Ag2CuSbTe4 (211) surface (I-42m, #121)
functional: r2SCAN+rVV10
surface energy: 0.35 J/m²

GeHfNbO16SmZr4 (110) surface (P222_1, #17)
functional: DFT-r2SCAN
surface energy: 1.50 J/m²